1. wurtzite AlN [#186], Zn substitutional on Al complexed with a Zn substitutional on Al (Zn_Al–Zn_Al), charge -1, spin 1/2, about Cs symmetry, nucleus: Zn with 4 N at 1.99 to 2.04 Å, part of the defect, 2.03 Å from the atom with the most spin: DD-PBE0 on HSE06 geometries C_Q(⁶⁷Zn) 20.1 MHz, spin-up minus spin-down electron count in the atom's Voronoi cell 0.031 electrons
2. monoclinic InGaZnO4 [#10], N substitutional on O complexed with a N substitutional on O (N_O–N_O), Ga and Zn ordered in rows, charge +2, spin 1, on the O site with 2 Ga and 2 Zn at a mean 1.99 Å and the O site with 3 In and 1 Zn at a mean 2.12 Å, about C1 symmetry, nucleus: Zn with 3 O at 1.89 to 2.02 Å and 2 N at 2.01 to 2.19 Å, 2.01 Å from the atom with the most spin: r²SCAN on HSE06 geometries (remark: the ground state is unsure) C_Q(⁶⁷Zn) -28.9 MHz, spin-up minus spin-down electron count in the atom's Voronoi cell 0.042 electrons
3. alpha-GaN, F substitutional on N complexed with a Zn substitutional on Ga (F_N–Zn_Ga), charge 0, spin 1/2, about C1 symmetry, nucleus: Zn with 3 N at 1.96 to 1.98 Å and 1 F at 2.20 Å, part of the defect, 3.43 Å from the atom with the most spin: r²SCAN on HSE06 geometries (remark: this charge is never the stable one) C_Q(⁶⁷Zn) 53.6 MHz, spin-up minus spin-down electron count in the atom's Voronoi cell 0.022 electrons
4. alpha-Al2O3 [#167], C substitutional on Al complexed with a Zn substitutional on Al (C_Al–Zn_Al), charge +1, spin 1/2, about C1 symmetry, nucleus: Zn with 5 O at 1.93 to 2.14 Å, part of the defect, 1.94 Å from the atom with the most spin: PBEsol on HSE06 geometries C_Q(⁶⁷Zn) 20.1 MHz, spin-up minus spin-down electron count in the atom's Voronoi cell 0.059 electrons
5. rutile SnO2 [P42/mnm], Zn on Sn's site next to a vacancy of O, charge +1, spin 1/2, about Cs symmetry, nucleus: Zn with 4 O at 1.93 to 2.07 Å, part of the defect, 2.3 Å from the atom with the most spin: r²SCAN on HSE06 geometries C_Q(⁶⁷Zn) 26.0 MHz, spin-up minus spin-down electron count in the atom's Voronoi cell -0.005 electrons
6. wurtzite ZnO [P63mc], Na on Zn's site next to S on O's site, charge 0, spin 1/2, about C3v symmetry, nucleus: Zn with 3 O at 1.93 to 1.96 Å and 1 S at 2.28 Å, 2.28 Å from the atom with the most spin, mean of 3 alike: PBEsol on HSE06 geometries (remark: this charge is never the stable one; not a gapped ground state in this method) C_Q(⁶⁷Zn) 15.8 MHz, spin-up minus spin-down electron count in the atom's Voronoi cell 0.012 electrons